Calculated properties

| Crystal | Space group | System | Theory | Remark | Result |
|---|---|---|---|---|---|
| BaAu2GeS2Se2 | P21212 | - | r²SCAN | - | median energy of optical excitations 5.265 eV |
| tetragonal LuSi$_2$NbO$_8$ | #82 | aluminum substitutional on silicon (AlSi) (site 2 of 2), 1 out of 8 | HSE | doubtful: a hybrid seldom loses a moment, so this one has probably kept a false state from its start | calculated widest band gap in the vicinity of the Fermi level 4.005 eV; calculated HOMO-LUMO energy gap ΔE$_{HL}$ 0.000 eV; cell spin magnetic moment 0.000 Bohr magnetons; maximum local spin moment 0.000 Bohr magnetons |